Formula & Symmetry & Theory & Result \\
\hline
Sc2SeSBr2 & Pmm2 & r²SCAN+rVV10 & effective mass of electrons in the layer plane 1.2 mₑ; density of states effective mass for electrons 1.5 mₑ; N$_C$ (300 K) 4.7e+19 cm^-3; E$_{CB2}$ − E$_{CB1}$ 0.09 eV; hole effective mass 0.64 mₑ; effective hole mass in the layer plane 0.43 mₑ \\
K$_2$Li$_2$HfS$_4$ & C2/m, No. 12 & r2SCAN & volume 21.3 Å³ per atom \\
LaRhAsO & P4/nmm, No. 129 & r2SCAN & reflection dip wavelength λ$_{dip}$ 460 nm; R$_{min}$ at the reflectivity dip 34 % \\
NaMg$_2$InF$_8$ & Cmmm, No. 65 & r²SCAN shifted to the HSE06 gap & direct absorption onset at α = 1 μm⁻¹ 7.48 eV; calculated energy difference ΔE (absorption onset minus band gap) 0.18 eV; direct absorption onset at α = 10 μm⁻¹ 8.43 eV; direct contribution to the absorption coefficient at 589 nm 0.00 per μm; ideal solar cell efficiency for a 0.5 μm thick absorber with direct absorption only 0.0 % \\
CaPdSn$_3$ & I4mm, No. 107 & r2SCAN & L* (CIELAB colour) 82; colour parameter a* 0.00; colour coordinate b* -2; CIELAB chroma 2 \\
Pt2Ge5 & C2/c & r2SCAN & average QTAIM atomic volume of Pt 21.3 Å^3; average QTAIM atomic volume of Ge 16.3 Å^3 \\
yttrium oxytelluride (Y$_2$O$_2$Te) & I4/mmm, No. 139 & HSE06 & calculated band gap 1.65 eV \\
NbSnBi & Fddd, No. 70 & r2SCAN & ΔE$_f$ -0.06 eV atom⁻¹ \\
NaUBrCl4 & C2/m & r²SCAN+U & net magnetic moment μ 0.29 μ_B/atom \\
Sr$_2$C$_3$ & Fdd2, No. 43 & r²SCAN shifted to the HSE06 gap & refractive index for 589 nm light polarised parallel to the a-axis 3.52; RI at 589 nm (along b) 3.07; refractive index n$_c$ at 589 nm 2.41 \\
YHfF$_7$ & P2$_1$, No. 4 & HSE06 & calculated E$_g$ (direct) 9.19 eV; calculated band-gap energy (incl. SOC) 9.15 eV; calculated SOC-corrected minimum direct gap 9.16 eV \\
CsCd(SCN)$_3$ & P2$_1$/c, No. 14 & r2SCAN & energy separation between the two highest valence bands 0.00 eV \\
SrHoInBr6 & P-31c & r²SCAN+rVV10 & Ho–Br nearest-neighbor distance 2.78 angstrom; Sr–Br nearest-neighbor distance 3.03 angstrom; In–Br nearest-neighbor distance 3.25 angstrom \\
Ta$_2$Fe$_3$Ge & P6$_3$/mmc, No. 194 & r2SCAN & plasma energy ħω_p 2.10 eV; RMS Fermi velocity 1.61 ×10⁵ m/s; product of resistivity and mean free path 19.7 ×10⁻¹⁶ Ω m²; minimum plasma frequency 1.88 eV; ω$_p$,max 2.49 eV; ρλ along the most favorable axis 15.5 ×10⁻¹⁶ Ω m² \\
Fe$_2$Pd$_2$Pt$_5$ & C2/m, No. 12 & r2SCAN & volume 14.7 Å³ per atom \\
NbPtZn & Immm, No. 71 & r2SCAN & imaginary part of the interband dielectric function at 0.5 eV 42; imaginary part of the interband dielectric function at 0.75 eV 33; imaginary part of the interband dielectric function at 1 eV 34; imaginary part of the interband dielectric function at 1.25 eV 43; imaginary part of the interband dielectric function at 1.5 eV 43; imaginary part of the interband dielectric function at 2 eV 34 \\
Cs$_2$KCrCl$_6$ & Fm$\bar{3}$m, No. 225 & r²SCAN+U+rVV10 & Cl NQR frequency ν$_{NQR}$ (highest line) 11.1 MHz \\
Zr$_2$P & Cmmm, No. 65 & r2SCAN & Zr 4d electron count per atom (filled states) 3.1; centroid of the occupied Zr 4d PDOS (E$_F$ = 0) -1.88 eV; P 3p electron count per atom (filled states) 3.7; centroid of the occupied P 3p PDOS (E$_F$ = 0) -3.90 eV \\
Y$_3$AlSe$_6$ & Cmc2$_1$, No. 36 & r²SCAN+rVV10 & energy separation between the two highest valence bands 0.05 eV \\
LaIn$_2$Ga & P4/mmm, No. 123 & r2SCAN & La 5d electron count per atom (filled states) 2.5; centroid of the occupied La 5d PDOS (E$_F$ = 0) -2.11 eV; La 4f electron count per atom (filled states) 0.1; centroid of the occupied La 4f PDOS (E$_F$ = 0) -1.23 eV; In 5s electron count per atom (filled states) 1.1; centroid of the occupied In 5s PDOS (E$_F$ = 0) -5.12 eV \\
Cs$_2$PbCeSe$_4$ & P2/m, No. 10 & r²SCAN+rVV10 & CBM effective mass 21.00 mₑ \\
Mg$_2$CdZn$_2$Te$_5$ & I$\bar{4}$m2, No. 119 & r²SCAN+rVV10 shifted to the HSE06 gap & calculated energy difference ΔE (absorption onset minus band gap) 0.06 eV; direct absorption onset at α = 10 μm⁻¹ 3.16 eV; direct contribution to the absorption coefficient at 589 nm 0.00 per μm; ideal solar cell efficiency for a 0.5 μm thick absorber with direct absorption only 14.3 % \\
RePOCl$_8$ & Pnma, No. 62 & r²SCAN+rVV10 & Re magnetic moment 1.04 Bohr magnetons \\
Sc$_4$Pt$_2$Al & R$\bar{3}$m, No. 166 & r2SCAN & DOS(E$_F$) 0.65 per eV per atom \\